crystal, symmetry, case, method, remark, result
PtPd3Bi8, R-3, "Ge substituting for Bi (next to 1 Bi and 3 Pd), 1 in 16", r²SCAN, -, cell length a 9.432 Å; c-axis lattice parameter 11.88 Å; average nearest-neighbor distance at the 4-coordinate dopant site 2.665 Å; volume change per atom -1.799 %
Cd₂GeSiP₄, #82, -, r²SCAN, -, cell length a 5.727 Å; c-axis lattice parameter 10.65 Å
TiNi₃Si₄, #26, -, r²SCAN, -, density of states within about 0.4 eV of the Fermi energy 0.408 states/eV per atom
Sr4RhAg, -, "(010) film, about 14 Å thick (on the ordered crystal's own axes), with Ca for the outermost Sr", HSE, -, density of states within about 0.2 eV of the Fermi energy 0.549 states/eV per atom
AuCuIn4, P4/mmm, "(101) surface, 3.7 Å film", MACE-MPA-0 (machine-learned potential), -, surface energy per unit area 0.52 J/m^2
TiTaZnC, #160, -, GGA-PBEsol, -, mean atomic volume 13.7 Å³/atom
In₄AlP₄As, #119, -, r²SCAN, -, calculated lowest direct bandgap 1.175 eV
TiTaCo₂, #123, "neutral vacant cobalt site (Va_Co), supercell size: 32 atoms", r2SCAN+rVV10, -, density of states within about 0.4 eV of the Fermi energy 0.735 states/eV per atom
GeGa4Se7, Pc, "Sb substituting for Se (site 2 of 7), 1 in 28", HSE, -, calculated max. energy gap near E_F 1.187 eV; calculated gap between the highest occupied and lowest unoccupied levels 0.880 eV; M_tot per cell 1 Bohr magnetons; maximum local spin moment 0.293 Bohr magnetons
PtCu₂, -, "slab model of the (001) surface, ≈11 Å thick, Cu → Fe substitution at the outermost Cu sites", HSE, -, density of states within about 0.2 eV of the Fermi energy 0.302 states/eV per atom; spin polarization P close to the Fermi level -23.34 %; maximum local spin moment 3.723 Bohr magnetons
Ti₂PtAl₃, #65, -, v2-sregTM, -, density of states within about 0.4 eV of the Fermi energy 0.629 states/eV per atom
Pt₄In₇Fe, #38, pair in the middle configuration, r²SCAN, "doubtful: the run may have ended in a false, metastable or unconverged electronic or spin state", pair interaction energy (negative = attractive) -0.099 eV
CaNiGa₆, #123, -, r2SCAN+rVV10, "doubtful: the average over energy may be far from the value at the Fermi level itself, and can even change the other way", density of states within about 0.4 eV of the Fermi energy 0.258 states/eV per atom
KBa2O6I, R-3, "neutral K-on-Ba antisite, 30-atom cell", r²SCAN, -, M_tot per cell 1 Bohr magnetons; maximum local spin moment 0.139 Bohr magnetons
V2WFe, Fm-3m, "(110) surface, 8.3 Å film", r2SCAN+rVV10, "doubtful: a missing or small moment may come from starting with too little spin, or none", workfunction 4.88 eV
LaFeSi₂, #63, "(001) facet, film thickness 10.0 Å", GGA-PBEsol, -, density of states within about 0.2 eV of the Fermi energy 0.770 states/eV per atom; spin polarization P close to the Fermi level -30.99 %; maximum local spin moment 1.647 Bohr magnetons
In2F3, C2/m, "(010) surface, 6.5 Å film", HSE, -, calculated band gap 1.88 eV
Ni₄AgAl₅, #123, "(110) facet, film thickness 6.1 Å", r²SCAN, -, surface energy per unit area 1.58 J/m^2
SrAg₂Te₂, #139, "(100) facet, film thickness 4.2 Å", DFT-LDA, -, surface energy per unit area 0.62 J/m^2
ordered PuAs₀.₅P₀.₅, #123, -, GGA-PBEsol, -, crystal density 10.80 g cm⁻³; average nearest-neighbor distance 2.837 Å; mean As–neighbor distance (6 nearest neighbors) 2.837 Å; mean P–neighbor distance (6 nearest neighbors) 2.837 Å
PtPdAuBi, #216, "neutral vacant palladium site (Va_Pd), supercell size: 32 atoms", TM, doubtful, density of states within about 0.4 eV of the Fermi energy 0.392 states/eV per atom
Nb₂Sn₃S₁₀, #12, "2D sheet, 2 layers thick", HISS, -, ionisation energy 6.13 eV
monoclinic aluminum orthoniobate, -, -, r²SCAN, -, separation of the closest pair of atoms 1.794 Å
U₃Fe₂PtGa₃, #174, -, r²SCAN, doubtful: the cell isn't fully relaxed, mean atomic volume 18.1 Å³/atom
V2MnBr6, C2/m, "sheet, 1 layer", r2SCAN+rVV10, not the ground state, cleaving energy 0.21 J/m^2
WZnAl₂, #119, "(100) facet, film thickness 3.7 Å", HSE, -, workfunction 3.93 eV
AlGa₅Si₆P₆, #8, -, PET-OMat-S (machine-learned potential), -, mean atomic volume 20.7 Å³/atom
Y₂CrCo₂Al, #12, -, GGA-PBEsol, doubtful: the cell and its end members may not have kept one structure, energy relative to the composition-weighted average of Y₂Cr₃Al and Y₂Co₃Al in their R3̄m forms 18.32 meV atom⁻¹
Ta2VFe, Fm-3m, "(110) surface, 10.8 Å film", HSE, -, workfunction 4.68 eV
Ba₂Au₅As₃, #21, "lead atom occupying a gold lattice site (Pb_Au) (site 4 of 4), 1 out of 15", r²SCAN, doubtful: it includes the strain energy of another functional's geometry, energy of substitution 0.48 eV
HfTi2N2, Immm, -, HSE, -, calculated band gap 0.00 eV
YPdZn, #189, -, AM05, doubtful: it includes the strain energy of another functional's geometry, formation energy per atom -0.71 eV atom⁻¹